C<sub>14</sub>H<sub>4</sub>S<sub>12</sub> (#2), under an applied pressure of 6 GPa
functional: rVV10
lowest optical-branch frequency at the BZ center (negative for an imaginary mode): 72.20 cm^-1

NbV<sub>2</sub>P (#63), (001) biaxial strain, ε = -3%
functional: r2SCAN meta-GGA
unit-cell parameter a: 3.202 Å
unit-cell edge length b: 8.948 Å
unit cell dimension c: 7.541 Å
calculated density: 6.941 g/cm³
mean nearest-neighbour (NN) spacing: 2.387 Å
shortest V nearest-neighbour distance: 2.348 Å